First-principles data

Compound & Symmetry & System & Theory & Remark & Double donor level (2+/+) above E$_{v}$ [eV] \\
\hline
rhombohedral yttrium oxyfluoride & R$\bar{3}$m, rhombohedral & interstitial Cu atom ($\mathrm{Cu_{i}}$) & G0W0@r²SCAN + r²SCAN relaxation energies & a lower state may be missing; less sure for a partly filled d or f shell; the host's gap may be too narrow; not converged with the cell's size; not checked against measurements & 2.17 \\